## orthorhombic Mn1 Mo1 Ni2 (space group #47)
PBEsol results
remark: not the ground state
N(E) within ~0.4 eV of E_F: 0.970 states/eV per atom
maximum spin magnetic moment on a single atom: 2.308 μ_B

## monoclinic C1 Si3 (space group #11)
PBEsol results
remark: without LO-TO splitting
highest-frequency Γ mode without LO–TO splitting: 813 cm⁻¹

## monoclinic C2 N2 S2 Sr1 (space group #15), (001)-plane biaxial strain: -3%, cell clamped out of plane
HSE06@PBE results
computed minimum direct band gap: 4.974 eV

## cubic K2 Te1 (space group #225), +1.8% [001]/[110] shear strain
PBE results
lowest ω_opt(Γ) (< 0 if imaginary): 96.98 cm⁻¹
average high-frequency dielectric constant: 3.478
long-wavelength refractive index n_∞ averaged over polarisation directions: 1.865

## trigonal O2 Ti1 (space group #152), +1.2% isotropic strain within the (0001) plane
PBEsol results
E_strain: 1.036 meV atom⁻¹
average in-plane stress (σ_xx + σ_yy)/2 (tensile > 0): 0.815 GPa

## hexagonal Mo1 P1 (space group #187), +2% isotropic strain within the (10-10) plane
PBE results
lattice constant c: 3.259 Å
mass density: 7.077 g/cm^3
mean NN distance: 2.473 Å
minimum first-shell distance around Mo: 2.473 Å
maximum distance from Mo to its first-shell neighbors: 2.491 Å
out-of-plane strain normal to (10-10): -1.528 %
expt.: unstrained Mo1 P1 (WC type, hexagonal, P-6m2): a = 3.23, c = 3.207 Å; unstrained Mo1 P1 (hexagonal, P-6m2): density = 7.34 g/cm³ (298 K)

## TaNbC2 (space group P-6m2)
PBE results
N(E) within ~0.4 eV of E_F: 0.730 states/eV per atom

## monoclinic Al3 Ga1 N4 (space group #8)
PET-OMat-S (machine-learned potential) results
average volume per atom: 10.9 A^3/atom

## SiGe (space group P3m1)
GFN1-xTB (tight binding) results
directionally averaged hole effective mass (harmonic mean): 0.150 m₀

## Sc4Ga3AlN8 (space group Pm)
PBE results
average volume per atom: 12.9 A^3/atom

## Nd2SbO2 (space group I4/mmm), +1% biaxial strain in the (110) plane
PBE results
magnetic moment per atom: 1.23 μ_B/atom

## monoclinic Ba2 O9 Sr1 Ti3 (space group #6), -1.2% isotropic strain within the (001) plane
B3LYP results
computed E_gap: 3.69 eV

## minrecordite (CaZnC2O6)
GW (G0W0 from PBEsol) results
computed E_gap: 6.84 eV

## tetragonal In1 O6 Pb2 Sb1 (space group #123)
PBEsol results
remark: without LO-TO splitting
highest-frequency Γ mode without LO–TO splitting: 729 cm⁻¹

## orthorhombic Cu1 In1 O1 (space group #67)
PBE results
N(E) within ~0.4 eV of E_F: 0.141 states/eV per atom

## cubic Ge1 Pb1 (space group #216), uniaxial strain ε = +0.8% along [111]
PBEsol results
lattice parameter a: 6.319 Å
mass density: 7.368 g/cm^3
mean NN distance: 2.734 Å
minimum first-shell distance around Ge: 2.734 Å
maximum distance from Ge to its first-shell neighbors: 2.742 Å
mean ε_trans: -0.170 %